SevenNet-l3i5+D3(BJ) (machine-learned potential) run on SnAu2F8 (space group P-1, #2), 2D form, 2-layer finished: cleavage energy = 0.2 J/m²
r2SCAN meta-GGA run on BaAl2S4 (space group P4/nbm, #125) finished: mean electron effective mass = 0.63 electron masses